DFT results

| Formula | Space group | Method | Transverse speed of sound in a polycrystal [km/s] | Elastic Debye temperature [K] |
|---|---|---|---|---|
| monoclinic Sn4S5TeSe2 | Cm | PET-OMat-S (machine-learned potential) | 2.107 | 233.6 |